Calculated properties

We ran DFT-PBE on a (11-20)-oriented surface of ordered Ga0.5Al0.5P (#160) (5.8 Å thick film) and found that its E_vac − E_CBM is 5.0 eV. We ran DFT-PBE on the (11-20) surface of InGa2Al2As5 (R3m) (4.1 Å film) and found that its E_vac − E_CBM is 3.6 eV. We ran DFT (LDA) on a (110)-oriented surface of zinc-blende AlP (5.8 Å thick film) and found that its E_vac − E_CBM is 5.4 eV. We ran LAK on a sheet of Ge2SSe (P21/m) (1 layer) and found that its E_vac − E_CBM is 3.0 eV. We ran DFT-PBE on a (110)-oriented surface of orthorhombic tridymite (SiO2) (#20) (13.0 Å thick film) and found that its E_vac − E_CBM is 4.9 eV. In experiments on SiO2 (amorphous), the electron affinity is 0.9 eV (300 K, approximate). We ran DFT (LDA) on a sheet of PVC2 (remark: doubtful) and found that its E_vac − E_CBM is 6.2 eV. We ran DFT-PBE on a (11-20)-oriented surface of MgScGaO4 (#160) (4.9 Å thick film) and found that its E_vac − E_CBM is 2.6 eV. When a (100)-oriented surface of ordered Cd0.8Zn0.2Te (#44) (9.2 Å thick film) is calculated with DFT (LDA), the E_vac − E_CBM is 4.0 eV. We ran DFT-PBEsol on a (100)-oriented surface of orthorhombic YMnO3 (5.6 Å thick film) and found that its E_vac − E_CBM is 4.0 eV. We ran DFT-r2SCAN on a zinc dopant on an indium site in a sheet of InSe (1 out of 24) (remark: doubtful) and found that its E_vac − E_CBM is 5.5 eV. When the (11-20) surface of ZnSiCS (R3m) (9.9 Å film) is calculated with DFT (LDA), the E_vac − E_CBM is 4.2 eV. We ran DFT-PBE on the (100) surface of InCu3O2 (P2) (4.6 Å film) and found that its E_vac − E_CBM is 3.5 eV. We ran DFT (LDA) on a (001)-oriented surface of ordered Ge0.4Si0.6 (#12) (film thickness: 16.0 Å, termination: H) and found that its E_vac − E_CBM is 4.0 eV. We ran HSE06@PBE on the (11-20) surface of Al2PAs (P3m1) (6.0 Å film) and found that its E_vac − E_CBM is 4.2 eV. When a (100)-oriented surface of beta-GaAlO3 (#12) (6.0 Å thick film) is calculated with DFT-PBE, the E_vac − E_CBM is 4.1 eV. When a (10-10)-oriented surface of wurtzite SiC (film thickness: 5.4 Å, termination: H) is calculated with HSE06@PBE, the E_vac − E_CBM is 1.2 eV.